Q: What does PBEsol give for F migration by the vacancy mechanism in wurtzite GaN (P63mc) (path: the lowest for long-range travel within one plane, on N's site, paired with a vacancy of N, charge +3) (remark: the pair may not be bound; a rival form or path lies close; not checked against measurements)?
A: The lowest principal value of the elastic dipole difference, saddle point minus orientation-averaged ground state (positive = expansive) is -0.6 eV, the second-largest eigenvalue of the migration dipole tensor P_sad − ⟨Pgs⟩, ground state averaged over its orientations, positive sign for dilation is 4.2 eV and the largest principal value of the saddle-point elastic dipole tensor relative to the orientationally averaged ground-state dipole tensor (positive for lattice expansion) is 11.3 eV.

Q: What does RPBE give for hydrogen interstitial migration in Ru (path: the lowest for long-range travel along one line) (remark: the same calculation in PBEsol missed its lab check)?
A: The lowest principal value of the elastic dipole difference, saddle point minus orientation-averaged ground state (positive = expansive) is -0.8 eV, the second-largest eigenvalue of the migration dipole tensor P_sad − ⟨Pgs⟩, ground state averaged over its orientations, positive sign for dilation is 3.3 eV and the largest principal value of the saddle-point elastic dipole tensor relative to the orientationally averaged ground-state dipole tensor (positive for lattice expansion) is 3.3 eV.

Q: What does HSE06 give for diffusion of the Te_Si-Vac_Si complex in 4H-SiC (path: the lowest for long-range travel within one plane, charge -2) (remark: not checked against measurements)?
A: The lowest principal value of the elastic dipole difference, saddle point minus orientation-averaged ground state (positive = expansive) is -2.6 eV, the second-largest eigenvalue of the migration dipole tensor P_sad − ⟨Pgs⟩, ground state averaged over its orientations, positive sign for dilation is 4.9 eV and the largest principal value of the saddle-point elastic dipole tensor relative to the orientationally averaged ground-state dipole tensor (positive for lattice expansion) is 22.0 eV.

Q: What does HSE06 give for tantalum interstitial migration in AlN (path: the lowest for long-range travel within one plane, charge +2) (remark: the supercell may bias an open shell's anisotropy; not checked against measurements)?
A: The lowest principal value of the elastic dipole difference, saddle point minus orientation-averaged ground state (positive = expansive) is -7.7 eV, the second-largest eigenvalue of the migration dipole tensor P_sad − ⟨Pgs⟩, ground state averaged over its orientations, positive sign for dilation is -1.3 eV and the largest principal value of the saddle-point elastic dipole tensor relative to the orientationally averaged ground-state dipole tensor (positive for lattice expansion) is 7.6 eV.

Q: What does r2SCAN give for hydrogen interstitial migration in ferroelectric orthorhombic HfO2 (path: the lowest for long-range travel along one line, charge +1) (remark: a rival form or path lies close; not checked against measurements)?
A: The lowest principal value of the elastic dipole difference, saddle point minus orientation-averaged ground state (positive = expansive) is -1.9 eV, the second-largest eigenvalue of the migration dipole tensor P_sad − ⟨Pgs⟩, ground state averaged over its orientations, positive sign for dilation is -1.6 eV and the largest principal value of the saddle-point elastic dipole tensor relative to the orientationally averaged ground-state dipole tensor (positive for lattice expansion) is 5.2 eV.

Q: What does r2SCAN give for germanium interstitial migration in β-Ga2O3 (C2/m) (path: the lowest for long-range travel along one line, charge +2) (remark: a rival form or path lies close; not checked against measurements)?
A: The lowest principal value of the elastic dipole difference, saddle point minus orientation-averaged ground state (positive = expansive) is -6.4 eV, the second-largest eigenvalue of the migration dipole tensor P_sad − ⟨Pgs⟩, ground state averaged over its orientations, positive sign for dilation is -4.5 eV and the largest principal value of the saddle-point elastic dipole tensor relative to the orientationally averaged ground-state dipole tensor (positive for lattice expansion) is 3.4 eV.

Q: What does PBEsol give for H migration by the interstitial mechanism in ZrSiO4 (I41/amd) (path: the lowest for long-range travel along one line, charge +1) (remark: not checked against measurements)?
A: The lowest principal value of the elastic dipole difference, saddle point minus orientation-averaged ground state (positive = expansive) is -1.0 eV, the second-largest eigenvalue of the migration dipole tensor P_sad − ⟨Pgs⟩, ground state averaged over its orientations, positive sign for dilation is -0.2 eV and the largest principal value of the saddle-point elastic dipole tensor relative to the orientationally averaged ground-state dipole tensor (positive for lattice expansion) is 2.3 eV.

Task: estimate the PBEsol result for germanium interstitial migration in ZnGaInO4 (P2/m) (with its cations ordered, path: the lowest for long-range travel along one line, charge +2) (remark: a rival form or path lies close; not checked against measurements).
Answer: lowest principal value of the elastic dipole difference, saddle point minus orientation-averaged ground state (positive = expansive) -2.3 eV, second-largest eigenvalue of the migration dipole tensor P_sad − ⟨Pgs⟩, ground state averaged over its orientations, positive sign for dilation 2.4 eV and largest principal value of the saddle-point elastic dipole tensor relative to the orientationally averaged ground-state dipole tensor (positive for lattice expansion) 4.9 eV

Q: What does r2SCAN give for diffusion of the Ag_Rh-Vac_Rh complex in Rh (path: the lowest for long-range travel) (remark: the same calculation in PBEsol missed its lab check)?
A: The lowest principal value of the elastic dipole difference, saddle point minus orientation-averaged ground state (positive = expansive) is -1.3 eV, the second-largest eigenvalue of the migration dipole tensor P_sad − ⟨Pgs⟩, ground state averaged over its orientations, positive sign for dilation is 3.1 eV and the largest principal value of the saddle-point elastic dipole tensor relative to the orientationally averaged ground-state dipole tensor (positive for lattice expansion) is 13.6 eV.

Q: What does HSE06 give for zirconium interstitial migration in Ge (path: the lowest for long-range travel, charge +2) (remark: the same calculation in r2SCAN missed its lab check)?
A: The lowest principal value of the elastic dipole difference, saddle point minus orientation-averaged ground state (positive = expansive) is 3.1 eV, the second-largest eigenvalue of the migration dipole tensor P_sad − ⟨Pgs⟩, ground state averaged over its orientations, positive sign for dilation is 7.0 eV and the largest principal value of the saddle-point elastic dipole tensor relative to the orientationally averaged ground-state dipole tensor (positive for lattice expansion) is 7.0 eV.

Task: estimate the HSE06 result for gallium interstitial migration in α-Al2O3 (R-3c) (path: the lowest for long-range travel, charge +3) (remark: a rival form or path lies close; not checked against measurements).
Answer: lowest principal value of the elastic dipole difference, saddle point minus orientation-averaged ground state (positive = expansive) -6.1 eV, second-largest eigenvalue of the migration dipole tensor P_sad − ⟨Pgs⟩, ground state averaged over its orientations, positive sign for dilation 6.9 eV and largest principal value of the saddle-point elastic dipole tensor relative to the orientationally averaged ground-state dipole tensor (positive for lattice expansion) 30.2 eV

Q: What does PBEsol give for nitrogen interstitial migration in bcc Ta (path: the lowest for long-range travel) (remark: this method missed its lab check)?
A: The lowest principal value of the elastic dipole difference, saddle point minus orientation-averaged ground state (positive = expansive) is 0.0 eV, the second-largest eigenvalue of the migration dipole tensor P_sad − ⟨Pgs⟩, ground state averaged over its orientations, positive sign for dilation is 4.6 eV and the largest principal value of the saddle-point elastic dipole tensor relative to the orientationally averaged ground-state dipole tensor (positive for lattice expansion) is 4.6 eV.

Task: estimate the RPBE result for diffusion of the Ag_Al-Vac_Al complex in Al (path: the lowest for long-range travel) (remark: the same calculation in PBEsol missed its lab check).
Answer: lowest principal value of the elastic dipole difference, saddle point minus orientation-averaged ground state (positive = expansive) -0.1 eV, second-largest eigenvalue of the migration dipole tensor P_sad − ⟨Pgs⟩, ground state averaged over its orientations, positive sign for dilation 0.9 eV and largest principal value of the saddle-point elastic dipole tensor relative to the orientationally averaged ground-state dipole tensor (positive for lattice expansion) 4.3 eV

Task: estimate the HSE06 result for diffusion of the Sn_In-Vac_In complex in InP (path: the lowest for long-range travel, charge -2) (remark: the same calculation in r2SCAN missed its lab check).
Answer: lowest principal value of the elastic dipole difference, saddle point minus orientation-averaged ground state (positive = expansive) -3.4 eV, second-largest eigenvalue of the migration dipole tensor P_sad − ⟨Pgs⟩, ground state averaged over its orientations, positive sign for dilation -1.1 eV and largest principal value of the saddle-point elastic dipole tensor relative to the orientationally averaged ground-state dipole tensor (positive for lattice expansion) 5.3 eV

Q: What does HSE06 give for diffusion of the As_Si-Vac_Si complex in Si (path: the lowest for long-range travel, charge 0) (remark: a rival form or path lies close; the same calculation in r2SCAN missed its lab check)?
A: The lowest principal value of the elastic dipole difference, saddle point minus orientation-averaged ground state (positive = expansive) is -19.7 eV, the second-largest eigenvalue of the migration dipole tensor P_sad − ⟨Pgs⟩, ground state averaged over its orientations, positive sign for dilation is -2.0 eV and the largest principal value of the saddle-point elastic dipole tensor relative to the orientationally averaged ground-state dipole tensor (positive for lattice expansion) is 3.4 eV.

Q: What does r2SCAN give for Be migration by the interstitial mechanism in bixbyite In2O3 (Ia-3) (path: the lowest for long-range travel, charge +2) (remark: a rival form or path lies close; not checked against measurements)?
A: The lowest principal value of the elastic dipole difference, saddle point minus orientation-averaged ground state (positive = expansive) is -14.4 eV, the second-largest eigenvalue of the migration dipole tensor P_sad − ⟨Pgs⟩, ground state averaged over its orientations, positive sign for dilation is -3.2 eV and the largest principal value of the saddle-point elastic dipole tensor relative to the orientationally averaged ground-state dipole tensor (positive for lattice expansion) is 0.5 eV.